MgSb2H4F16 in P-1 | r2SCAN+rVV10 shifted to the HSE06 gap | long-wavelength limit of the optical refractive index n∞ 1.42 | electronic dielectric constant 2.01 | optical constant n at 589 nm 1.42 | Δn (long-wavelength limit) 0.027 | Δn(589 nm) 0.028 | Abbe no. 93
CsTlFe2I8 in P-3 | r2SCAN+U+rVV10 | occupied Fe 3d band centre relative to the VBM -5.55 eV | number of 5p electrons per iodine atom in filled states 5.4 | occupied I 5p band centre relative to the VBM -1.56 eV
Pd2SbTe3 in P-3m1 | r²SCAN | interband contribution to ε2 at 3 eV 7.7 | interband contribution to ε2 at 5 eV 3.5
Sr2PdCu2 in C2/c | r²SCAN | ⟨q_Bader⟩(Sr) 1.27 e | ⟨q_Bader⟩(Pd) -1.23 e | ⟨q_Bader⟩(Cu) -0.65 e
La9In2Sn in P4/mmm | r²SCAN | La 5d PDOS at EF (states/eV/La atom) 1.16 | La 4f PDOS at EF (states/eV/La atom) 0.12 | In 5s PDOS at EF (states/eV/In atom) 0.008 | In 5p PDOS at EF (states/eV/In atom) 0.43 | Sn 5s PDOS at EF (states/eV/Sn atom) 0.008 | Sn 5p PDOS at EF (states/eV/Sn atom) 0.17
Sc6MnBi2 in P-62m | r²SCAN | product of resistivity and electron mean free path along the least favourable axis 65.0 ×10⁻¹⁶ Ω m² | transport spin polarisation 9 %
CoCrO4·H2O in C2/c | r2SCAN+U | number of 3d electrons per cobalt atom in filled states 7.1 | occupied Co 3d band centre relative to the VBM -2.50 eV | number of 3d electrons per chromium atom in filled states 3.9 | occupied Cr 3d band centre relative to the VBM -4.38 eV | number of 2p electrons per oxygen atom in filled states 4.8 | occupied O 2p band centre relative to the VBM -3.40 eV
V2IrC in R-3m | r²SCAN | product of resistivity and electron mean free path along the least favourable axis 18.6 ×10⁻¹⁶ Ω m²
Hf2Mn3Ge in R-3m | r²SCAN | ⟨q_Bader⟩(Hf) 1.18 e | ⟨q_Bader⟩(Mn) -0.41 e | ⟨q_Bader⟩(Ge) -1.13 e
V4FeRu in P4/mmm | r²SCAN | wavelength of the reflectance dip 690 nm | dip reflectance 58 %
Pd2P in Pnma | r²SCAN | heat of formation -0.44 eV atom⁻¹
LaNiSi in P63/mmc | r²SCAN | number of 5d electrons per lanthanum atom in filled states 2.2 | DOS-weighted average of E − EF over occupied La 5d states -2.27 eV | number of 4f electrons per lanthanum atom in filled states 0.2 | DOS-weighted average of E − EF over occupied La 4f states -1.48 eV | number of 3d electrons per nickel atom in filled states 8.9 | DOS-weighted average of E − EF over occupied Ni 3d states -1.85 eV
La2ZnBi4 in P-4m2 | r2SCAN+rVV10 | interband contribution to ε2 at 3 eV 19 | interband contribution to ε2 at 5 eV 6.8
MgPt2Ge in Cmcm | r²SCAN | interband contribution to ε2 at 3 eV 12 | interband contribution to ε2 at 5 eV 7.8
Li3Ag3CuF8 in C2/m | r2SCAN+U | width of the fully spin-polarized energy window below the VBM 0.03 eV | spin splitting between the conduction band edges 0.07 eV
orthorhombic perovskite NaSbO3 | r²SCAN | conduction-band effective mass 0.49 m0
Cs3Y2Br9 in R-3c | r2SCAN+rVV10 | elastic stiffness C11 31.0 GPa | elastic stiffness C12 11.1 GPa | elastic stiffness C13 8.6 GPa | elastic stiffness C33 27.4 GPa | elastic stiffness C44 5.4 GPa | elastic stiffness C14 0.0 GPa
C8H8Cl2CuNO2 in P-1 | r2SCAN+rVV10 | heat of formation -0.36 eV atom⁻¹
Sr5Pd3 in I4/mcm | r²SCAN | volume per atom 31.3 Å³/atom
Ca8NiN2 in C2/m | r²SCAN | elastic stiffness C11 66.1 GPa | elastic stiffness C12 13.3 GPa | elastic stiffness C13 23.1 GPa | elastic stiffness C22 70.3 GPa | elastic stiffness C23 15.0 GPa | elastic stiffness C33 61.9 GPa
Sc6InGa5 in Immm | r²SCAN | heat of formation -0.60 eV atom⁻¹
RbLiO in Pnma | r²SCAN | elastic stiffness C44 3.3 GPa | elastic stiffness C55 15.9 GPa | elastic stiffness C66 8.7 GPa
LuOsB4 in Pbam | r²SCAN | CIELAB lightness L* 69 | CIE a* 1 | CIE 1976 b* coordinate -2 | CIELAB chroma C* 2
KIn3I8 in C2/m | r2SCAN+rVV10 | number of 3p electrons per potassium atom in filled states 6.0 | occupied K 3p band centre relative to the VBM -13.40 eV | number of 5s electrons per indium atom in filled states 1.4 | occupied In 5s band centre relative to the VBM -4.20 eV | number of 5p electrons per indium atom in filled states 1.4 | number of 5p electrons per iodine atom in filled states 5.3